DFT results

At the PBE level, the tetragonal WMoC(100) surface in I-4m2 (4.3 Å film) shows a mean NN distance of 2.115 angstrom, a distance between the top and bottom atomic planes of the slab of 2.633 angstrom and a minimum distance between any two atoms of 2.081 angstrom.
According to PBEsol, the (11-20) surface of YZnPO in R-3m (7.7 Å film) has a mean NN distance of 2.252 angstrom, a distance between the top and bottom atomic planes of the slab of 6.246 angstrom and a minimum distance between any two atoms of 2.148 angstrom.